| formula | symmetry | case | method | remark | result | lab value |
|---|---|---|---|---|---|---|
| PbCaAg2Br6 | R3 | - | PBEsol | - | largest normal-mode wavenumber at the simulation cell's Brillouin-zone center 177.4 1/cm | - |
| ZrTiTa2Ge2 | I4mm | - | MACE-MPA-0 (machine-learned potential) | - | largest normal-mode wavenumber at the simulation cell's Brillouin-zone center 242.8 1/cm | - |
| GaInS3 | Cmc21 | - | r2SCAN+D3(BJ) | - | largest normal-mode wavenumber at the simulation cell's Brillouin-zone center 394.5 1/cm | - |
| Hf2AlNaO6 | R3 | - | r2SCAN | - | largest normal-mode wavenumber at the simulation cell's Brillouin-zone center 806.4 1/cm | - |
| AuPd | R-3m | - | EAM (force field) | - | largest normal-mode wavenumber at the simulation cell's Brillouin-zone center 175.6 1/cm | - |
| ZnHg2Se3 | Imm2 | - | PBEsol | doubtful: differences from other cells or methods may come from unequal k-meshes, smearings or other settings | largest normal-mode wavenumber at the simulation cell's Brillouin-zone center 210.1 1/cm | - |
| PbS2 | I4/mcm | - | r2SCAN | - | largest normal-mode wavenumber at the simulation cell's Brillouin-zone center 496.8 1/cm | - |
| CrAl2Y6N3 | C2/m | - | r2SCAN | not the ground state; doubtful: the result may have an error that comes from the set-up or the analysis | largest normal-mode wavenumber at the simulation cell's Brillouin-zone center 414.6 1/cm | - |
| PtHfBa2O6 | Fm-3m | - | r2SCAN | - | largest normal-mode wavenumber at the simulation cell's Brillouin-zone center 787.9 1/cm | - |
| Pb4S3Te | Cmmm | - | r2SCAN | - | largest normal-mode wavenumber at the simulation cell's Brillouin-zone center 203.2 1/cm | - |
| LaSeO | Cmce | - | r2SCAN | - | largest normal-mode wavenumber at the simulation cell's Brillouin-zone center 477.5 1/cm | - |
| ordered ZrPTe0.5Se0.5 | Imm2 | - | r2SCAN | - | largest normal-mode wavenumber at the simulation cell's Brillouin-zone center 339.1 1/cm | - |
| MnTe | Cmc2_1 | uniaxially strained by +1.6% along [100] | PBE0-1/3 | - | largest normal-mode wavenumber at the simulation cell's Brillouin-zone center 190.3 1/cm; largest local magnetic moment (spin contribution) 4.676 μ_B; strain energy Es 0.943 meV per atom; uniaxial stress (tension positive) 0.580 GPa | unstrained MnTe (NiAs type, P63/mmc): ordered moment = 5 μB (for Mn) |
| HfCl2IBr | Pc | - | r2SCAN+D3(BJ) | - | largest normal-mode wavenumber at the simulation cell's Brillouin-zone center 298.8 1/cm; ΔE_mix vs. P2/c HfCl2Br2 and P2/c HfCl2I2 3.595 meV per atom | - |
| ordered Al0.25Ga0.75N | Amm2 | - | r2SCAN | - | largest normal-mode wavenumber at the simulation cell's Brillouin-zone center 769.4 1/cm; ΔE_mix vs. P42/mnm GaN and P42/mnm AlN 4.915 meV per atom | - |
| ordered AgGaS0.5Se1.5 | C2 | - | PBEsol | - | largest normal-mode wavenumber at the simulation cell's Brillouin-zone center 330.6 1/cm | - |